Computed values

- C2Si3 [R3m]: HSE06 hybrid DFT mean atomic volume 11.7 Å³ per atom
- BaSrYAsO6 [F-43m]: HSE06 hybrid DFT formation energy per atom -2.72 eV atom⁻¹
- CuHg2AlTe4 [I-42m]: DFT (PBEsol) softest optical mode frequency at q = 0 (negative if unstable) 33.30 cm^-1
- MgLa2TlN [P4/mmm]: r2SCAN meta-GGA formation energy per atom -0.87 eV atom⁻¹